Calculated properties

compound, space group, case, method, computed energy gap [eV]
CuCaS2, P4/mmm, -, PW91, 0.0
InBPSb, R3m, biaxially strained by -1.5% in the (0001) plane, PBE+rVV10L, 0.3